{"compound": "unsupported GaN(110) film (NaCl structure, Fm-3m, 16 cation layers)", "system": "no adsorbates", "method": "r2SCAN+rVV10", "remark": "not checked against measurements; the film's outer layers changed phase", "excess normal force per unit width per face along the 2.98 Å cell edge (positive in tension) [N/m]": -20.66, "excess stress per surface transverse to the 2.98 Å cell edge (positive values tensile) [N/m]": -11.88, "abs. excess shear stress (per face, along the 2.98 Å cell axis) [N/m]": 2.23}